Task: estimate the PBEsol on HSE06 geometries result for Cr_{Al} in corundum (alumina) (q = +2, S = 1/2, approximately C1 symmetry).
Answer: N↑ − N↓ summed over all Al atoms 0.02 electrons, N↑ − N↓ summed over all Cr atoms 1.00 electrons and N↑ − N↓ summed over all O atoms -0.02 electrons

Q: What does LDA give for O-deficient, Ca-doped monoclinic Hf₀.₇₅Zr₀.₂₅O₂ (P21/c), 3.12% of cation sites holding Ca and 1.56% of O sites empty for charge neutrality (0 GPa, Hf₂₃Zr₈CaO₆₃ quasirandom supercell, single configuration) (remark: not checked against measurements)?
A: The relative energy (polar Pca2_1 phase = 0) is -39.8 meV per formula unit.

Task: estimate the PBEsol + non-self-consistent spin-orbit coupling on rescaled r2SCAN geometries result for a free-standing [110] nanowire (d = 0.92 nm) of Pt₂Si (diplatinum silicide) (I4/mmm, no. 139) (24 atoms per unit cell, composition Pt₁₆Si₈).
Answer: broadened density of states at the Fermi level (E_F in the band gap) 0.233 states/(eV atom)

Task: estimate the PBEsol on HSE06 geometries result for Y on La's site in hexagonal La2O3 (P-3m1) (charge -1, spin 1/2, about Cs symmetry, nucleus: La with 7 O at 2.31 to 2.76 Å, 3.95 Å from the atom with the most spin, mean of 2 alike) (remark: the defect's images may have set the spin's place).
Answer: local spin population from Voronoi analysis 0.009 electrons

Task: estimate the r2SCAN+rVV10 result for the reaction Mg-O + HF → Mg-F + H-O of one molecule with one Mg-O bond in amorphous MgAl2O4 (at one 1.96 Å bond picked for a low transition state, with the attacked Mg bonded to 5 O, and the leaving O to 2 Al and 1 Mg at angles of 109° and 133° to the bond, in the product) (remark: a learned potential made the glass; other bonds change too; the attacked bond doesn't fully break).
Answer: Bader charge on the attacked Mg atom 1.70 e, partial charge (Bader) on the leaving O -1.52 e, Bader charge q of the F from the incoming molecule -0.89 e and q_Bader(transferred H) 0.66 e

Task: estimate the optB88-vdW//rev-vdW-DF2 result for SiCl₃F on Si-terminated ZrSi₂(021) (cell axes c < a < b) (remark: the same calculation in rev-vdW-DF2 missed its lab check on binding energies).
Answer: Gibbs adsorption energy within the harmonic approximation at 200 °C and 10 Pa 0.75 eV, Gibbs adsorption energy within the harmonic approximation at 300 °C and 10 Pa 0.99 eV and Gibbs adsorption energy within the harmonic approximation at 400 °C and 10 Pa 1.22 eV

Q: What does r2SCAN with HSE06 band edges give for Ca_{Al} in scandium aluminum nitride ScAl₇N₈ (Cm, no. 8) (ordered compound, not a random alloy, Wyckoff site 2a, 4 × N at d_avg = 1.91 Å, Δμ_i = 0 for every element i (relative to the pure element)) (remark: not converged with the cell's size; not checked against measurements)?
A: The defect formation energy with E_F halfway between the VBM and CBM is 2.41 eV and the ground-state defect charge for E_F − E_V = E_g/2 is -1 e.

Task: estimate the HSE06 on r2SCAN geometries result for a Ga atom (neighbours O at 1.84, 1.88, 1.92 and 1.99 Å; nearest metal Ga at 2.72 Å; 1.82 Å from the defect) at an O vacancy with one H 2.5 Å away (charge 0; as H on metal; the missing O was bonded to 3 Ga; the metals nearest to the vacant site are Ga at 1.8 Å, Ga at 1.8 Å, Ga at 2.5 Å, Ga at 3.1 Å and Ga at 3.4 Å) in amorphous Ga₂O₃ (a-Ga₂O₃) (remark: a learned potential made the glass; this form is never the stable one in HSE06).
Answer: integrated s spin density within the atom's PAW sphere 0.018 electrons, p-orbital spin population in the atom's PAW sphere 0.027 electrons and net spin of d character in the atom's projector augmented-wave sphere 0.011 electrons